1. MnO8PbSe2 in R32, rhombohedral: r2SCAN+U DOS effective mass md* of the conduction band 0.42 m_0, CB effective density of states at 300 K 6.8e+18 per cm³, spacing of the two lowest conduction bands in the spin channel of the CBM 1.17 eV, separation between the spin-up and spin-down conduction band minima 0.23 eV, effective hole mass 4.7 m_0, DOS effective mass m*_DOS (holes) 5.6 m_0
2. AlLa3Pd3 in Cmcm, orthorhombic: r2SCAN C_abs/V of a small sphere in water (400–700 nm) 24 μm²/μm³, C_abs/V of a small sphere in water (700–1350 nm) 4.6 μm²/μm³
3. Ho2Li3PmTe6 in C2/m, monoclinic: r2SCAN+rVV10 mean Bader charge on lithium atoms 0.91 e, mean Bader charge on promethium atoms 1.75 e, mean Bader charge on holmium atoms 1.78 e, mean Bader charge on tellurium atoms -1.34 e
4. Co3O6Sr in C2/m, monoclinic: r2SCAN+U TCW -23 K
5. AlFeMn2 in P4mm, tetragonal: r2SCAN site-averaged Fe spin moment (incl. induced contributions) 2.63 μB
6. AgCl6RbSe in P312, trigonal: r2SCAN + spin-orbit coupling valence-band spin splitting 17 meV, α (VB spin splitting) 0.12 eV Å, conduction band spin-splitting energy 180 meV
7. AgSbSe2 in C2/c: r2SCAN+rVV10 band-gap shift per unit pressure -297 meV/GPa, theoretical dE_g/d ln V 7.91 eV, bulk modulus of elasticity 26.6 GPa
8. Bi2La3S in P-3m1, trigonal: r2SCAN+rVV10 volume per atom 32.4 Å3/atom
9. Co2Se3Ti in P2_1/m, monoclinic: r2SCAN+rVV10 distance between nearest cobalt atoms 2.33 Å, closest Co–Se contact distance 2.39 Å, closest Ti–Se contact distance 2.48 Å
10. AuGa5Te8 in P-42m, tetragonal: r2SCAN+rVV10 shifted to the HSE06 gap zero-frequency electronic refractive index 3.26, ion-clamped dielectric constant 10.6, refractive index at 589 nm 3.62, zero-frequency electronic birefringence Δn(0) 0.072, 589 nm birefringence 0.528, absorption threshold for vertical transitions at α = 1 μm⁻¹ 1.13 eV
11. CrO8STi in P1, triclinic: r2SCAN stiffness matrix element C24 3.5 GPa, stiffness matrix element C25 -0.6 GPa, stiffness matrix element C26 -1.0 GPa, stiffness matrix element C34 -2.2 GPa, stiffness matrix element C35 -1.4 GPa, stiffness matrix element C36 0.9 GPa
12. LaMoO4F in C2/m: r2SCAN band-gap shift per unit pressure -3.3 meV/GPa, theoretical dE_g/d ln V 0.21 eV, bulk modulus of elasticity 61.8 GPa
13. Ba2CuPd2 in Immm, orthorhombic: r2SCAN Ba 5p PDOS per atom integrated over occupied states 6.0, band center ε_5p − EF of occupied Ba states -14.12 eV, Pd 4d PDOS per atom integrated over occupied states 9.6, band center ε_4d − EF of occupied Pd states -2.88 eV, Cu 3d PDOS per atom integrated over occupied states 9.8, band center ε_3d − EF of occupied Cu states -2.60 eV
14. PtRh2Y3 in P4/mmm, tetragonal: r2SCAN DOS at the Fermi level (SOC included) 0.53 per eV per atom, cohesive energy Ec including the spin-orbit interaction 5.64 eV/atom
15. half-Heusler CoGeV: r2SCAN theoretical direct gap Eg^dir 1.62 eV
16. Ge2Rh3Y in P6_3/mmc, hexagonal: r2SCAN closest Rh–Ge contact distance 2.50 Å, closest Y–Rh contact distance 2.97 Å